Simulation summary

r²SCAN run on Mn₂CoSi₃ in P3 finished: largest atomic moment = 2.41 μB, magnetisation = 0.69 T, size of the spin polarisation at Fermi level = 67 %, lead of parallel spins over the best other order = 10 meV per magnetic atom
r²SCAN run on Co3NiPt5 in Cmcm finished: largest atomic moment = 2.26 μB, magnetisation = 0.88 T, size of the spin polarisation at Fermi level = 53 %, lead of parallel spins over the best other order = 11 meV per magnetic atom
r²SCAN run on NiPt₂Zn in P4/mmm finished: largest atomic moment = 0.90 μB, magnetisation = 0.26 T, size of the spin polarisation at Fermi level = 38 %, lead of parallel spins over the best other order = 6 meV per magnetic atom
r²SCAN run on Ir₂MnSn in I4/mmm finished: largest atomic moment = 3.92 μB, magnetisation = 0.00 T, size of the spin polarisation at Fermi level = 0.00 %, lead of parallel spins over the best other order = -56 meV per magnetic atom
r2SCAN+rVV10 run on CuMnOSe in P4/nmm finished: largest atomic moment = 3.65 μB, magnetisation = 0.00 T, size of the spin polarisation at Fermi level = 0.00 %, lead of parallel spins over the best other order = -35 meV per magnetic atom
r2SCAN+rVV10 run on AlTiNS₂ in Pm (remark: the magnetic order is undecided) finished: largest atomic moment = 0.20 μB, magnetisation = 0.00 T, size of the spin polarisation at Fermi level = 7 %, lead of parallel spins over the best other order = 2 meV per magnetic atom
r2SCAN+U run on FeScRuO₅ in P2₁/c finished: largest atomic moment = 3.69 μB, magnetisation = 0.00 T, lead of parallel spins over the best other order = -116 meV per magnetic atom
r²SCAN run on Mn₃NiN antiperovskite finished: largest atomic moment = 3.08 μB, magnetisation = 0.00 T, size of the spin polarisation at Fermi level = 0.00 %, lead of parallel spins over the best other order = -42 meV per magnetic atom